Computed values

CaAuZn3, (100) film, about 8 Å thick, with Pt for the outermost Au by HSE06 → calculated band gap 0.00 eV
MoTa3, (100) thin film, around 9 Å thick, {110} surface in the parent cubic setting, substitutional W on the outermost Mo sites by HSE06 → calculated band gap 0.00 eV
tetragonal CoNi2Sb (P4/mmm, tetragonal), Sn atom occupying a Sb lattice site, with 12.5% tin by HSE06 → density of states within about 0.4 eV of the Fermi level 0.511 states/eV per atom
monoclinic Ca3MgPd8 (Cm, monoclinic), neutral interstitial C, 36-site supercell, all Δμ = 0 relative to the elemental phases by HSE06 (remark: doubtful: it includes the strain energy of another functional's geometry) → defect formation energy 2.16 eV
orthorhombic CsKMgPb (Ama2, orthorhombic) by PBEsol → density of states within about 0.4 eV of the Fermi level 0.545 states/eV per atom
trigonal F6HgLiRb(11-20) (P312, trigonal), film thickness 8.1 Å by r²SCAN (remark: doubtful: the smearing may have much effect on the result) → electron affinity 7.82 eV
rhombohedral Al2B5N7 (R3m, rhombohedral) by DD-PBE0 → calculated widest gap near the Fermi level 4.796 eV, calculated gap between filled and empty levels 4.796 eV
Ti2Ni2Sn (P42/mnm), (100) surface, 10.1 Å film by GAM → density of states within about 0.2 eV of the Fermi level 0.892 states/eV per atom